{"compound": "amorphous In-Ga-Zn oxide (In:Ga:Zn = 2:3:1)", "system": "O atom (neighbours Zn at 1.97 Å (which has 5 O), Ga at 1.98 Å (5 O), In at 2.24 Å (5 O), In at 2.41 Å (5 O)), defect-free, quenched sample 4", "method": "r²SCAN ΔSCF", "remark": "not checked against measurements; a learned potential made the glass", "ΔBE(O 1s) relative to the O mean in the defect-free film [eV]": -0.62}
{"compound": "AlN with dual cation substitution by Ca (4.17%) and Sn (4.17%) in the layered-hexagonal (h-BN-type) phase, layers held planar", "system": "stress-free, one quasi-random Al44Ca2Sn2N48 cell", "method": "r²SCAN+rVV10", "remark": "the same calculation in HSE06 missed its lab check", "theoretical band gap (counting any defect levels) [eV]": 3.05}
{"compound": "gaseous Rh(SiH3)(CO)3", "system": "name: tricarbonyl(silyl)rhodium", "method": "G0W0@ωB97X-D3(BJ)//ωB97X-D3(BJ)", "remark": "not checked against measurements", "ionisation energy of occupied level 1, counted from the highest, degenerate levels grouped [eV]": 8.5, "ionisation energy of occupied level 2, counted from the highest, degenerate levels grouped [eV]": 9.4, "ionisation energy of occupied level 3, counted from the highest, degenerate levels grouped [eV]": 9.6, "ionisation energy of occupied level 4, counted from the highest, degenerate levels grouped [eV]": 9.7, "ionisation energy of occupied level 5, counted from the highest, degenerate levels grouped [eV]": 10.5, "ionisation energy of occupied level 6, counted from the highest, degenerate levels grouped [eV]": 12.0}
{"compound": "α-cristobalite SiO2(101) with 2.4 OSiMe3 and 2.4 OH per nm²", "system": "Al atom (bonded to H and 2 C, and to O of the surface) of intact adsorbed AlHMe2, coverage 0.61 per nm²", "method": "PBEsol ΔSCF on r²SCAN+rVV10 geometries", "remark": "not checked against measurements; one of several forms of this termination", "core-level Al 2p3/2 binding-energy shift (relative to Al bonded to H and 2 C in gaseous AlHMe2) [eV]": -2.35}
{"compound": "initially bare amorphous InGaZnO4 surface at an adsorbed HCl coverage of 6.0 nm⁻²", "system": "removal of one surface atom as ZnCl2(g), 1.16 nm² cell", "method": "r²SCAN+rVV10", "remark": "not checked against measurements; a rebuilt layer, which a real surface needn't reach; an upper bound; one patch of a glass that a learned potential made", "energy required for removal at the least strongly held site found, any ligands being taken from the surface [eV]": 2.63}
{"compound": "vacancy-compensated La-doped HfO2 in the antipolar Pbca structure, 6.25% La on cation sites, 1.56% V_O on O sites", "system": "clamped to the polar phase's (111) plane at -3% biaxial strain, in its own lowest orientation, one quasi-random Hf30La2O63 cell", "method": "HSE06 on r²SCAN+rVV10 geometries", "remark": "not checked against measurements", "E_HOMO − E_HOMO(polar Pca2_1 film), anion-aligned [eV]": 0.03, "CBM relative to the polar Pca21 film's CBM, anion-aligned [eV]": -0.27}
{"compound": "gallium nitride", "system": "Li–Mn complex (LiGa–MnGa), charge -2, Cs symmetry, local vibrational mode: the 6th highest of 8, in a phonon gap", "method": "DFT-r2SCAN", "kinetic energy distribution (KED) fraction for the Li atom in the defect": 0.31, "mode kinetic energy fraction on N at 2.01 Å from the defect Li atom (higher value of 2 such neighbors)": 0.19, "fractional contribution to the mode's kinetic energy from the smaller contributor of 2 nitrogen atoms 2.01 Å from the defect's lithium": 0.17, "fraction of the mode's kinetic energy on a nearby Ga atom": 0.07, "inclination to the c axis of the motion of the lithium atom in the defect [deg]": 88}
{"compound": "monoclinic zirconia", "system": "La–La complex (LaZr–LaZr), charge -1, spin 1/2, about C1 symmetry, nucleus: Zr with 7 O at 2.05 to 2.27 Å, 2.18 Å from the atom with the most spin", "method": "r²SCAN on HSE06 geometries", "remark": "this charge is never the stable one; the isotropic part is numerically unsure by about 3 MHz; the isotropic part lacks core polarization; in a test radical the isotropic part was over 25% off the all-electron value", "a_iso(⁹¹Zr) [MHz]": 9.96}
{"compound": "the first transition state in the aqueous cleavage of the Si-Si bond of SiH2(SiH3)-SiH3 (a cluster model of silicon) by OH⁻", "system": "4 further explicit waters, etchant at 1 mol/L, associative path; at this point: Si-O forms", "method": "ωB97M-V/SMD//B3LYP-D4", "Si–Si(leaving group) Wiberg bond index": 0.98, "charge of the central Si in Knizia's intrinsic atomic orbital scheme [e]": 0.32, "IAO partial charge of the leaving silicon atom [e]": 0.37, "Si-O WBO (bond being formed)": 0.22}
{"compound": "α-alumina", "system": "La–Si complex (LaAl–SiAl), charge 0, spin 1/2, about C1 symmetry, nucleus: La with 9 O at 2.09 to 2.97 Å, part of the defect, 2.94 Å from the atom with the most spin", "method": "DFT-HSE06", "remark": "this charge is never the stable one; the isotropic part lacks core polarization", "A_iso(¹³⁹La) [MHz]": 41.3, "¹³⁹La dipolar hyperfine term A_dip (A∥ = A_iso + 2A_dip) [MHz]": 4.17}
{"compound": "gaseous ZnCl(NSi2H6)", "system": "name: chloro(disilylamido)zinc", "method": "binary-encounter-Bethe (BEB) theory on G0W0 levels//ωB97X-D3(BJ)", "remark": "not checked against measurements", "electron-impact ionisation rate coefficient for Maxwellian electrons at kT = 2 eV [m³/s]": 3.1e-16, "electron-impact ionisation rate coefficient for Maxwellian electrons at kT = 3 eV [m³/s]": 3e-15, "electron-impact ionisation rate coefficient for Maxwellian electrons at kT = 5 eV [m³/s]": 2.1e-14, "electron-impact ionisation rate coefficient for Maxwellian electrons at kT = 10 eV [m³/s]": 1.1e-13}
{"compound": "bare hex-La2O3(0001)", "system": "ordered monolayer of the sulfonic acid C10H5F17O3S (R-SO3H → RSO3* + H*, R = 1H,1H,2H,2H-perfluorodecyl, H* on a surface anion), 3.74 molecules per nm², 2 per cell", "method": "BEEF-vdW on rev-vdW-DF2 geometries", "remark": "not checked against measurements; includes a rearrangement of the surface", "SAM formation energy per molecule vs the unfunctionalized surface and gas-phase precursor (negative if exothermic) [eV]": -3.13}
{"compound": "aminated monoclinic HfO2(001) with 3.8 bridging NH2 and 3.8 bridging OH per square nanometre", "system": "band of the bend of OH bonded to two Hf (the 2nd highest in wavenumber of 3 such; one mode per cell) at the reacting site after the step N-H* + MoO2Cl2 → N-MoO2Cl* + HCl, 1.1 nm² cell", "method": "rev-vdW-DF2", "remark": "not checked against measurements; the product may have lower forms", "infrared band strength per cell for out-of-plane polarisation [km/mol]": 0.1}
{"compound": "glassy Ga2O3", "system": "O atom (neighbours Ga at 1.84 Å (which has 4 O), Ga at 1.90 Å (5 O), Ga at 2.01 Å (5 O)), defect-free, quenched sample 7", "method": "r²SCAN ΔSCF", "remark": "not checked against measurements; a learned potential made the glass", "ΔBE(O 1s) relative to the O mean in the defect-free film [eV]": -0.72}
{"compound": "CoCl2 on the Al/Co-terminated CoAl(110) surface at an initial Co adatom coverage of 17.6 nm⁻²", "system": "0.91 nm² cell", "method": "optB88-vdW//rev-vdW-DF2", "remark": "the same calculation in rev-vdW-DF2 missed its lab check on clean surfaces; it may split as it lands", "binding energy to the surface (negative if bound) [eV]": -3.82}
{"compound": "otherwise clean 2×2 adatom reconstruction of Si(111)", "system": "reaction F* + H* → HF(g) (recombinative desorption) at an adatom and the nearest rest atom (Si-F and Ge-H), 1.54 nm² cell", "method": "r²SCAN+rVV10", "zero-point energy correction to the activation energy [eV]": -0.11, "difference in zero-point energy between the separated products and the reactant state (products minus reactant) [eV]": -0.04}